Formula	Symmetry	System	Functional	Remark	Result
Ir2ZnZr	I4/mmm	-	r²SCAN+SOC	-	density of states N(E) averaged over approximately E_F ± 0.4 eV 0.204 states/eV per atom
ordered Mg0.5Hg0.5Te	Pmn2_1	-	PET-OMat-S (machine-learned potential)	-	G_VRH 12.65 GPa; VRH-averaged elastic modulus E 33.70 GPa; Poisson's ratio (Hill) 0.332; speed of sound (longitudinal, polycrystalline) 2.999 km/s; transverse acoustic velocity v_T in polycrystalline form 1.504 km/s; Debye temperature (elastic) 152.6 K
intermetallic NiCu4	I4/m	-	BEEF-vdW	-	atomic volume 12.0 A^3/atom
Al2WO6 (aluminum tungsten oxide)	P-31m	biaxially strained by -3.6% in the (0001) plane	DFT-PBEsol	-	lowest Γ-point phonon frequency excluding acoustic modes (imaginary reported as negative) 267.7 1/cm; average ε_∞ 5.293; n_avg (long-wavelength limit, mean over directions) 2.301; extraordinary minus ordinary refractive index 0.252
ordered Mg0.25Hg0.75O	Cmmm	-	DFT-r2SCAN	-	density of states N(E) averaged over approximately E_F ± 0.2 eV 0.109 states/eV per atom
CsNaMg2As2 (cesium sodium magnesium arsenide)	P4mm	-	DFT (LDA)	-	atomic volume 27.2 A^3/atom
SrSeF6	C2/m	-	DFT-PBEsol	-	average ε_∞ 2.250; n_avg (long-wavelength limit, mean over directions) 1.500
CaF2-type Al2Pt	-	[001] axis strained uniaxially by -2.4%	PET-OMAD-S (machine-learned potential)	-	E_strained − E_unstrained 3.260 meV per atom; uniaxial stress σ (positive in tension) -2.574 GPa
AuInTe4	C2/m	-3% biaxial strain in the (001) plane	DFT-r2SCAN	-	computed VBM–CBM gap 0.00 eV
intermetallic Ta5Fe	P4/mmm	biaxially strained by -2.4% in the (100) plane	DFT-HSE06	-	computed VBM–CBM gap 0.00 eV
In2AsN	P4/mmm	under 2 GPa pressure	DFT-r2SCAN	-	volume change -1.935 %
intermetallic V2Mn3	Fmmm	-	DFT-r2SCAN	-	atomic volume 11.4 A^3/atom
Ga2NAs	P3m1	+1% biaxial strain in the (11-20) plane	DFT-r2SCAN	-	lowest Γ-point phonon frequency excluding acoustic modes (imaginary reported as negative) 53.77 1/cm
intermetallic CuInSn	P4_2/mmc	same cell size and shape as AuInSn	DFT-r2SCAN	-	electrical resistivity at 300 K 13.3 μΩ cm
AlPOTe3	P1	-	DFT-PBEsol	-	B_0 19 GPa
MgRuO4 (magnesium ruthenium oxide)	Pnc2	-	DFT-HSE06	doubtful: it relaxed to a cell whose proportions differ from the given one's by over 8%	B_0 129 GPa
PbSrC4N4S4	C2	same cell size and shape as BaPbC4N4S4	DFT-PBEsol	-	lowest Γ-point phonon frequency excluding acoustic modes (imaginary reported as negative) 33.74 1/cm
intermetallic LaPdGaAl2	Imm2	-	DFT (LDA)	doubtful: it includes the strain energy of another functional's geometry	formation energy from the elements -0.71 eV per atom
In4AlP3As2	R3m	-	SCAN+rVV10	-	m_e* 0.06 mₑ
CuZn2WAs4 (copper zinc tungsten arsenide)	I-42m	-	DFT-r2SCAN	without LO-TO splitting	ω_max(Γ) 267 1/cm
intermetallic TaHfMo4	P-3m1	-	DFT-HSE06	doubtful: it includes the strain energy of another functional's geometry	formation energy from the elements -0.01 eV per atom
SrCaMgSe3 (strontium calcium magnesium selenide)	C2/c	-	AM05	-	atomic volume 25.4 A^3/atom
intermetallic SrPdPt3Ag	R3m	-	PET-OMAD-S (machine-learned potential)	-	B_0 143 GPa
MgZn4Se2Te3	R3m	-	DFT-PBEsol	-	C33 91.56 GPa; C44 17.81 GPa; Poisson's ratio (Hill) 0.315; speed of sound (longitudinal, polycrystalline) 3.945 km/s; transverse acoustic velocity v_T in polycrystalline form 2.052 km/s; Debye temperature (elastic) 229.2 K